Formula & Symmetry & Case & Theory & Remark & Result \\
\hline
amorphous Ga-Zn oxide (Ga:Zn = 1:2) & - & O atom (bonded to 4 Zn; 3.12 Å from the defect) at interstitial H (charge -1; as H on metal; nearest metals Zn at 1.7 Å, Zn at 1.7 Å, Zn at 2.6 Å, Ga at 2.6 Å and Zn at 3.4 Å) & r2SCAN meta-GGA & not checked against measurements; a learned potential made the glass; usually not the lowest form at this charge; without the cell's charged background, about 0.2 eV higher per unit of positive charge; with the core hole its sign may differ & initial-state O 1s core-level shift (CLS) from the mean O binding energy in the defect-free film 0.20 eV; O 1s BE shift (initial state only, same atom, defective minus pristine) -0.11 eV \\
Cu2O & Pn-3m & interstitial Ar & HSE06 hybrid DFT & a lower state may be missing; a further charge may be stable; this method missed its lab check & stable dopant charge state q (the only one) 0.00 e \\
Mo3Al & Pm-3n & Cl(i) defect, ground-state configuration, Cl adjacent to 3 Mo and 2 Al, Cl2 gas as the Cl reservoir & RPBE on rescaled r2SCAN geometries & not checked against measurements & heat of solution without zero-point correction 6.43 eV; E_sol incl. r2SCAN ZPE 6.48 eV \\
hydroxylated (101) face of α-cristobalite (SiO2) bearing 4.9 Q³ silanols per nm² & - & etch step (*O)3GeF + HCl(g) → (*O)2GeClF + *OH (HCl breaking the Ge-O back bond; Ge in place of the reacting Si atom), periodic slab with a lateral area of 1.63 nm² & HSE06-D3(BJ)//r2SCAN+rVV10 & r2SCAN+rVV10 missed its lab check on barriers & activation barrier relative to the adsorbed reactants 0.90 eV; E(TS) − E(separated reactants) 0.61 eV; reverse barrier 0.57 eV; overall energy barrier (largest rise from any state to a later one) 0.90 eV \\
CH3NH* fragmentation step giving CH3* + NH* on an Mo(110) slab & - & - & rev-vdW-DF2 & - & C–N distance in the transition state, breaking bond 1.95 angstrom; rigid-slab imaginary frequency at the first-order saddle point, given as a positive number 624 1/cm; net Bader charge of the adsorbate at the transition state -0.77 e; zero-point energy contribution to the forward activation barrier -0.14 eV \\
Ni2Al3 & P-3m1 & H bound to the Al vacancy, symmetry-distinct Al site of lowest energy, H–Ni coordination number 1, vacancy creation included, H2 gas and elemental Al as reservoirs & r2SCAN+rVV10 on rescaled r2SCAN geometries & not checked against measurements & heat of solution without zero-point correction 2.81 eV; E_sol incl. r2SCAN ZPE 2.82 eV \\
the gas-phase dissociation ZrEt → Zr + C2H5 & - & - & CCSD(T)//ωB97X-D3(BJ) & not checked against measurements; a ground state's spin is unsure; an atom's spin-orbit lowering may be too small & D_0 2.39 eV \\
AlCl3 adsorbed on the bare (111) facet of Rh & - & not dissociated, surface concentration 1.01E14 cm-2 & rev-vdW-DF2 & the same calculation in r2SCAN+rVV10 missed its lab check; at best metastable, as a reacted form is lower in r2SCAN+rVV10 & adsorption energy relative to ½ Al2Cl6 -1.52 eV \\
octafluorocyclobutane adsorbed on bare C54-TiSi2(001) & - & coverage 0.64 per nm², reacted: split into F (on Ti), C4F5 (on Ti) and 2 × F (on Si and Ti), 3 C-F bonds opened & r2SCAN+rVV10 & not checked against measurements; the thin slab distorts; the surface is metastable, as it has a lower form; other products may be lower & energy of reactive adsorption from the gas phase, negative for exothermic adsorption -6.47 eV \\
ligand-exchange pathway from MoOCl4 + Al(CH3)3 to MoO(CH3)Cl3 + Al(CH3)2Cl in the gas phase & - & - & r2SCAN-D4//ωB97X-D3(BJ) & not checked against measurements & Δ_rH(298 K) -74.8 kJ/mol \\
hydroxylated monoclinic HfO2(-111) surface (2.3 terminal OH/nm², 2.3 bridging OH/nm²) & - & surface Hf atom (bonded to 6 O, and to Cl of the adsorbate; 1.7 Å below the adsorbate-free surface's top heavy atom) beside the adsorbed product of the step O-H* + O-HfCl3* → (O)2HfCl2* + HCl (earlier: HfCl4 binds at O-H and loses Cl as HCl), at a coverage of 0.76/nm² & HSE06 ΔSCF on r2SCAN+rVV10 geometries & its lab check passed, but had no case like this; its calibration, in a metal, may not carry over; the product may have lower forms; less sure for a transition metal in a compound & Hf 4f7/2 core ionization energy (relative to the vacuum level of the surface with no adsorbate, calibrated using one experimental peak) 21.70 eV \\
gas-phase dissociation Hf(MeCp)2(OMe)⁻ → Hf(MeCp)2 + OCH3⁻ & - & - & ωB97M-V//ωB97X-D3(BJ) & not checked against measurements; a ground state's spin is unsure; more diffuse functions might bind the anion more & dissociation energy at 0 K 3.67 eV \\
amorphous Al2O3 with 7.2 OH per nm² & - & reaction O-H* + MoO2Cl2 → O-MoO2Cl* + HCl at a full inhibitor layer of isopropanol (bound by iPrOH + OH* → C3H7O* + H2O; 3.6 per nm²), less one molecule per cell,, 1.11 nm² cell & optB88-vdW//r2SCAN+rVV10 & not checked against measurements; one patch of a glass that a learned potential made; the slab has a lower form & apparent barrier (transition state vs. separated reactants) -0.19 eV; activation energy from the adsorbed state 1.06 eV; ΔE_r for forming the adsorbed products from the non-interacting reactants -0.58 eV; ΔE_r for non-interacting reactants going to non-interacting products -0.34 eV \\
gaseous ReOF5⁻ & - & doublet, anion of: pentafluorooxorhenium & ωB97X-D3(BJ) & - & largest angle subtended at Re by F and O 180 deg \\
reactant complex of the gas-phase insertion TiCpCl3 + SiH2 → Ti(SiH2Cl)CpCl2 & - & singlet spin state & PBE0-D3(BJ)//ωB97X-D3(BJ) & not checked against measurements & enthalpy change from the free reactants at 298 K -100.5 kJ/mol \\
amorphous InZnO_x (In/Zn = 1/3) & - & Zn atom (neighbours O at 1.91, 1.94, 2.05 and 2.07 Å; nearest metal Zn at 2.86 Å; 2.52 Å from the defect) at interstitial H (charge +1; as a hydroxyl; nearest metals Zn at 2.5 Å, Zn at 2.5 Å, Zn at 2.5 Å, Zn at 2.6 Å and Zn at 2.7 Å) & r2SCAN meta-GGA & such values missed their lab check; a learned potential made the glass & ⁶⁷Zn quadrupolar coupling constant C_Q 24.4 MHz; EFG asymmetry parameter η 0.54 \\
Si dangling bond (backed by three O) with added S near the interface of SiO2 on Si(001) & - & a-SiO2 side of interface 1, d = 3.1 Å & TASK & one site in one model; shallow levels aren't counted; a lower structure may be missing & stable defect charge state q from VBM to CBM of Si -1 e \\
InGaZnO4 & P2/m & Al(Ga)-Vac(O), cation-ordered model, O sublattice site surrounded by 2 Ga + 2 Zn at 1.99 Å on average, spin moment 1 μB at charge +1 and 0 μB at charge 0, higher-energy local minimum at charge +1 & r2SCAN + one-dimensional multiphonon theory with HSE06 coupling & one charge is never the lowest (negative U); the pair isn't bound at some charges; from an extrapolated curve; other routes probably dominate; such values missed their lab check badly, and real capture can be far faster & σ_p(T = 300 K) for direct multiphonon capture of a hole at a defect of charge 0 1.7e-16 cm² \\
Ru(0001) (clean surface) & - & reacted AlMe2(OiPr) (split into C4H10AlO (on Ru) and CH3 (on Ru)), at a coverage of 0.99/nm² & r2SCAN on r2SCAN+rVV10 geometries & other products may be lower & work function Φ of the adsorbate/substrate system 4.14 eV \\
clean Si(111)-2×2 with adatoms & - & band of the rock of PH2 bonded to Si (one mode per cell) at the reacting site after the step PH3(g) → PH2* + H* (at an adatom and the nearest rest atom (bare Si and bare Si)), lateral cell size 1.5 nm² & GGA-PBEsol & not checked against measurements; the product may have lower forms; rough, from few k-points & infrared intensity per cell, sum of the two in-plane polarizations 83 km/mol \\
cell of 16 TiO2 units in the α-PbO2 structure with 1 Ti exchanged for Sr and 2 O for F & - & fully optimized lattice, most stable atomic arrangement found & r2SCAN+rVV10 & this method missed its lab check; the rutile cell can't hold a distortion that may lower it; the α-PbO2-type cell is partly reconstructed; these methods wrongly put other TiO2 phases below rutile; the α-PbO2-type cell's phonons weren't tested & ΔE_tot w.r.t. the rutile-type phase -47.9 meV per formula unit \\
regular Si-O bond near the interface of SiO2 on Si0.75Ge0.25(001) strained to Si & - & 0.6 Å into the Si0.75Ge0.25 from interface 1, total charge 0, reaction: Si-O + H2 → Si-H + H-O & r2SCAN + transition-state theory with a kT/h prefactor & one path at one site in one model; not checked against measurements & base-10 logarithm of the reverse rate constant (s⁻¹) including zero-point energy at 125 °C 7.1; base-10 logarithm of the reverse rate constant (s⁻¹) including zero-point energy at 400 °C 9.7 \\
Gd-doped wurtzite Ga0.75Sc0.25N with Gd on 8.33% of cation sites & - & zero stress, one Ga32Sc12Gd4N48 special quasirandom structure (SQS) & GGA-PBEsol & not checked against measurements & unit-cell dimension a 3.329 angstrom; unit-cell edge c 5.213 angstrom \\
gaseous NbBr2⁻ & - & quintet, anion of: niobium dibromide & ωB97X-D3(BJ) & a ground state's spin is unsure & vibrational wavenumber in the harmonic approximation (mode 3 out of 4, lowest first) 175 1/cm; vibrational wavenumber in the harmonic approximation (mode 4 out of 4, lowest first) 257 1/cm \\